Simulation summary

* bare TiN(100) surface, Cl atom (bonded to Si, and to Ti of the surface; Cl-Si 2.24 Å, Cl-surface Ti 2.62 Å; one of 2 alike) of intact adsorbed Si2Cl6, surface coverage 0.86 nm⁻²: r²SCAN on r²SCAN+rVV10 geometries (remark: partly dissociated, with a bond stretched by over 18%) Bader charge on Cl in the ground state -0.73 e, Bader charge on core-ionised Cl, counting the hole's positive charge -0.07 e, increase in the adsorbate's Bader electron population with the core hole (an overestimate of the charge transfer) 0.57
* amorphous SiO2 surface at a coverage of 4.1 OH per nm², Cl atom (bonded to Nb; Cl-Nb 2.26 Å) of intact adsorbed NbCl5, surface coverage 0.69 nm⁻²: r²SCAN on r²SCAN+rVV10 geometries (remark: one small patch, and a learned potential made the glass; the surface is metastable, as it has a lower form) Bader charge on Cl in the ground state -0.45 e, Bader charge on core-ionised Cl, counting the hole's positive charge 0.13 e, increase in the adsorbate's Bader electron population with the core hole (an overestimate of the charge transfer) 0.11
* Cl-terminated Si(100)-(2×1) (one Cl per dimer atom), surface Cl atom (bonded to Ga of the adsorbate; 2.6 Å above the adsorbate-free surface's top heavy atom) beside reacted GaMe3 (split into C2H6ClGa (with Cl from the slab, with no bond to the surface) and CH3 (on Si)), surface coverage 0.85 nm⁻²: r²SCAN on r²SCAN+rVV10 geometries (remark: other products may be lower) Bader charge on Cl in the ground state -0.63 e, Bader charge on core-ionised Cl, counting the hole's positive charge 0.10 e
* amorphous HfO2 with 6.7 OH per nm², Cl atom (bonded to Ta) of intact adsorbed TaCl5, coverage 0.84 per nm²: r²SCAN on r²SCAN+rVV10 geometries (remark: one small patch, and a learned potential made the glass; a bond of the surface opens) Bader charge on Cl in the ground state -0.54 e, Bader charge on core-ionised Cl, counting the hole's positive charge 0.10 e, increase in the adsorbate's Bader electron population with the core hole (an overestimate of the charge transfer) 0.14
* bare Ru(0001), Cl atom (in Cl3Hf; bonded to Hf, and to Ru of the surface; one of 2 alike) of the adsorbed product of the step HfCl4 → HfCl3* + Cl*, coverage 0.99 per nm²: r²SCAN on r²SCAN+rVV10 geometries (remark: the product may have lower forms) Bader charge on Cl in the ground state -0.59 e, Bader charge on core-ionised Cl, counting the hole's positive charge -0.04 e, increase in the adsorbate's Bader electron population with the core hole (an overestimate of the charge transfer) 0.62
* amorphous Al2O3 surface at a coverage of 7.2 OH per nm², Cl atom (bonded to Hf; accepting an H bond from O; Cl-Hf 2.50 Å) of intact adsorbed HfCl4, surface coverage 0.90 nm⁻²: r²SCAN on r²SCAN+rVV10 geometries (remark: one small patch, and a learned potential made the glass; the surface is metastable, as it has a lower form; a bond of the surface opens) Bader charge on Cl in the ground state -0.70 e, Bader charge on core-ionised Cl, counting the hole's positive charge 0.03 e, increase in the adsorbate's Bader electron population with the core hole (an overestimate of the charge transfer) 0.16
* clean surface of InGaZnO4 in the amorphous phase, Cl atom (bonded to Ti, and to Zn of the surface) of intact adsorbed TiCl4, surface coverage 0.86 nm⁻²: r²SCAN on r²SCAN+rVV10 geometries (remark: one small patch, and a learned potential made the glass) Bader charge on Cl in the ground state -0.60 e, Bader charge on core-ionised Cl, counting the hole's positive charge 0.05 e, increase in the adsorbate's Bader electron population with the core hole (an overestimate of the charge transfer) 0.28
* bare RuAl(110) surface, Cl atom (bonded to W) of intact adsorbed WOCl4, surface coverage 1.00 nm⁻²: r²SCAN on r²SCAN+rVV10 geometries (remark: at best metastable, as a reacted form is lower; a charge-transfer final state, so the main line may lie higher) Bader charge on core-ionised Cl, counting the hole's positive charge 0.03 e, increase in the adsorbate's Bader electron population with the core hole (an overestimate of the charge transfer) 0.88
* (110) surface of molybdenum with a 2×1 superstructure of oxygen in threefold hollows at half-monolayer coverage, Cl atom (bonded to Ti, and to Mo of the surface) of intact adsorbed TiCl4, surface coverage 0.89 nm⁻²: r²SCAN on r²SCAN+rVV10 geometries (remark: partly dissociated, with a bond stretched by over 18%; at best metastable, as a reacted form is lower) Bader charge on Cl in the ground state -0.58 e, Bader charge on core-ionised Cl, counting the hole's positive charge -0.03 e, increase in the adsorbate's Bader electron population with the core hole (an overestimate of the charge transfer) 0.60
* bare Ir(111) surface, Cl atom (bonded to 3 Ir of the surface; one of 2 alike) of the adsorbed product of the step TiCl3* → TiCl2* + Cl* (earlier: TiCl4 dissociates at its bond to Cl), surface coverage 0.98 nm⁻²: r²SCAN on r²SCAN+rVV10 geometries (remark: the product may have lower forms) Bader charge on Cl in the ground state -0.35 e, Bader charge on core-ionised Cl, counting the hole's positive charge 0.02 e, increase in the adsorbate's Bader electron population with the core hole (an overestimate of the charge transfer) 0.69
* cubic Cu in Fm-3m, no. 225, interstitial Cl, most stable position, Cl coordination: 6 Cu: r2SCAN Bader charge on Cl -0.67 e, chlorine atomic volume V from Bader partitioning 13.6 Å3
* bare, unpassivated (-111) surface of the monoclinic polymorph of ZrO2, Cl atom (in ClMoO2; bonded to Mo) of the adsorbed product of the step MoO2Cl2 → MoO2Cl* + Cl*, surface coverage 0.75 nm⁻²: r²SCAN on r²SCAN+rVV10 geometries (remark: the product may have lower forms) Bader charge on Cl in the ground state -0.46 e, Bader charge on core-ionised Cl, counting the hole's positive charge 0.14 e, increase in the adsorbate's Bader electron population with the core hole (an overestimate of the charge transfer) 0.33